Calculated properties

According to r2SCAN+rVV10, a C atom (in a molecule with no bond to the surface; bonded to O and 2 C; one of 2 alike) of intact adsorbed 2,2,6,6-tetramethyl-3,5-heptanedione (enol) on hydroxylated α-Al2O3(0001) slab carrying 15.3 bridging OH groups per square nanometer of surface (coverage = 0.73/nm2) has a d(C–O) of 1.25 Å, a length of the shortest carbon–carbon bond of 1.43 Å, an upper end of the C–C bond-length range of 1.53 Å and a height above the topmost non-hydrogen atom of the adsorbate-free surface of 3.3 Å.

According to RPBE at r2SCAN's lattice, Sr_{Hf}-C_{O} in HfZrO4 (HZO) in Pc (polar orthorhombic phase, alternating Hf and Zr (001) planes, -1 charge state, 3-fold coordinated O site, C1 symmetry) has a bond length r(C–O) in the defect centre of 1.474 Å.

At the r2SCAN+rVV10 level, a C atom (bonded to O and W; one of 3 alike) of intact adsorbed W(CO)6 on pristine W(110) (coverage = 0.88/nm2) (remark: partly dissociated, with a bond stretched by over 18%; at best metastable, as a reacted form is lower) shows a d(C–O) of 1.14 Å, a d(C–W) of 2.00 Å and a height above the topmost non-hydrogen atom of the adsorbate-free surface of 3.6 Å.

At the r2SCAN+rVV10 level, a C atom (bonded to O and 3 C) of intact adsorbed tBuOH on pristine Ir(111) (coverage = 0.98/nm2) shows a d(C–O) of 1.48 Å, a length of the shortest carbon–carbon bond of 1.51 Å, an upper end of the C–C bond-length range of 1.52 Å and a height above the topmost non-hydrogen atom of the adsorbate-free surface of 3.4 Å.

According to r2SCAN+rVV10, a C atom (in C5O5W; bonded to O and W; one of 5 alike) of the adsorbed product of the step W(CO)6 → W(CO)5* + CO* on pristine Al(111) (coverage = 0.91/nm2) (remark: the product may have lower forms) has a d(C–O) of 1.15 Å, a d(C–W) of 2.05 Å and a height above the topmost non-hydrogen atom of the adsorbate-free surface of 2.9 Å.

At the PBEsol at r2SCAN's lattice level, La_{Hf}-C_{O} in ferroelectric orthorhombic hafnium dioxide (defect charge -1, O site with CN = 4, C1 point symmetry) shows a bond length r(C–O) in the defect centre of 1.553 Å.